Within r2SCAN, orthorhombic BaPt2Ga5 [#71] is found to have an E_form of -0.70 eV/atom.
rhombohedral Ti3NiAl2C [#160] (no spin) was studied in r2SCAN, where its crystal density equals 4.77 g/cm^3, its atomization energy per atom equals 5.49 eV/atom and its N(E_F) equals 0.647 per eV per atom.
hexagonal Sc2InTe [#194] was studied in r²SCAN+rVV10, where its E_form equals -0.81 eV/atom.
The (01-11) surface of Ba3Sc2WO9 [P-3m1] was studied in G0W0@r²SCAN, with the vacuum from r²SCAN (remark: from the mean of two faces 2.1 eV apart; about 1.2 eV more on a face of like energy), where its G0W0 electron affinity of the most stable surface equals 1.55 eV and its G₀W₀ ionization energy (IE) of the lowest-energy facet equals 5.93 eV.
the monoclinic Sr2IrTaO6(31-2) surface [#12] was studied in r2SCAN (remark: may be polar), where its E_surf equals 1.59 J m⁻².
triclinic Y24Cu7VO48 [#1] was studied in r²SCAN+U, where its mean atomic volume equals 12.9 Å³/atom.
monoclinic Au8(AsO4)7(PO4) [#5] was studied in HSE06, where its crystal density equals 5.77 g/cm^3.
Within r2SCAN, a neutral O vacancy in Zn2Ge3O8 [P4332] is found to have a vacancy-induced change in total magnetic moment of 0.00 Bohr magnetons.
cubic LiMg6GaO8 [#225] was studied in HSE06, where its calculated band gap in the presence of spin-orbit coupling equals 6.26 eV.
Within r2SCAN, triclinic ordered Mg0.0625Cd0.4375Zn0.5Se0.5S0.5 [#1] is found to have a magnetization M of 0.00 μB per atom.
the rhombohedral Mo3N2(10-17) surface [#166] was studied in r2SCAN, where its vacuum work function equals 4.17 eV.
Within the study of a defect (r²SCAN+rVV10, against HSE06's band edges), an interstitial H atom (H_{i}) in orthorhombic K2AuSb [#63] is found to have a defect formation energy at mid-gap under the most favorable growth conditions of 1.48 eV.
Within G0W0@r²SCAN (with r²SCAN's spin-orbit coupling added), tetragonal Zn2GeSe4 [#121] is found to have a calculated E_g^dir (G0W0+SOC) of 2.78 eV and a calculated offset of the smallest direct gap above the band gap in G0W0 with SOC of 0.00 eV.
monoclinic GdY3Fe4O12 [#6] was studied in r²SCAN+U, where its shear modulus equals 90 GPa and its elastic modulus (E) equals 234 GPa.
the triclinic CaAl2Si6O16(100) surface [#1] was studied in r2SCAN (remark: may be polar), where its E_surf equals 1.54 J m⁻².
Within the study of adsorption in HSE06+D4 (starting from r²SCAN+rVV10's structures), the triclinic CsSnSe3(010) surface [#2] (remark: at this coverage) is found to have a hydrogen adsorption energy E_ads at the HSE06-D4 level of 0.93 eV.
monoclinic Cu2ZnGeTe2Se2 [#5] was studied in r²SCAN+rVV10, where its mean atomic volume equals 24.0 Å³/atom.
Within r²SCAN+rVV10, a neutral Se vacancy (V_{Se}) in orthorhombic Bi4Cu4Se9 [#62] (Se-rich) is found to have a formation enthalpy of 1.15 eV.
Within r2SCAN, the orthorhombic SrLaInO4(100) surface [#26] is found to have an E_surf of 1.05 J m⁻².
monoclinic Ti3GeO8 [#10] was studied in r2SCAN, where its Wulff-shape surface energy Σγ_hkl A_hkl/ΣA_hkl equals 0.968 J m⁻², its percentage area of the main crystallographic form in the equilibrium habit equals 32 %, its flatness of the equilibrium crystal shape equals 1.17, its elongation of the equilibrium morphology equals 1.62, its Wulff crystal sphericity equals 0.88 and its formation energy at a particle size of 5 nm equals -2.851 eV/atom.
trigonal BaMg2Sb2 [#164] was studied in a search for surface states (r²SCAN+rVV10), where its calculated extent of unoccupied surface states into the band gap equals 0.00 eV, its calculated in-gap extent of occupied surface states above the bulk VBM equals 0.00 eV and its calculated energy range of the band gap covered by surface states equals 0.00 eV.
monoclinic LaGeS3 [#14] was studied in r²SCAN+rVV10, where its magnetization M equals 0.00 μB per atom.
Within r2SCAN, monoclinic Ga2AlTe3 [#12] is found to have a bulk modulus B of 15 GPa.
Within the study of a defect (r²SCAN+rVV10, against HSE06's band edges), a Li-on-Sn substitution (Li_{Sn}) in orthorhombic stannous oxide (SnO) [#31] is found to have a defect formation energy at mid-gap under the most favorable growth conditions of 0.82 eV.